adsorbate-free Ir(111), N atom (in C2H6N; bonded to 2 C, and to 2 Ir of the surface) of the adsorbed product of the step SiMe3* → SiMe2* + Me* (earlier: SiMe3(NMe2) dissociates at its bond to NMe2), adsorption density 0.98 nm⁻² by PBEsol ΔSCF on r2SCAN+rVV10 geometries (remark: not checked against measurements; the product may have lower forms) → shift in nitrogen 1s binding energy, after adding the work function of the surface without adsorbate, from that of N bonded to 2 C and one Si in N,N-dimethyltrimethylsilylamine vapour 0.69 eV
CH$_3$C(CH)OH* ⟶ CH$_3$C(CH)O* + H* at the Si-terminated (011) facet of RhSi (MnP structure type, lattice constants b < a < c) by optB88-vdW//rev-vdW-DF2 (remark: not checked against measurements) → surface reaction energy ΔE, each adsorbate in its own cell -0.84 eV
the gas-phase dissociative ionization e⁻ + Ru(allyl)Br(CO)3 → RuBr(CO)3 + allyl⁺ + 2 e⁻ by B2GP-PLYP-D3(BJ)//ωB97X-D3(BJ) (remark: not checked against measurements) → thermodynamic threshold energy at 0 K 10.86 eV
amorphous InGaZnO4 of low density (5.53 g/cm³), O atom (bonded to 1 In, 1 Ga and 1 Zn; 2.82 Å from the defect) at an O vacancy holding two H (charge 0; as two H on metals; the missing O was bonded to 1 In and 2 Ga; nearest metals Ga at 1.6 Å, In at 2.2 Å, Ga at 2.5 Å, Zn at 2.9 Å and Ga at 3.6 Å) by r2SCAN (remark: such values missed their lab check; a learned potential made the glass) → ¹⁷O quadrupolar coupling constant C_Q -4.39 MHz, electric-field-gradient (EFG) asymmetry η 0.51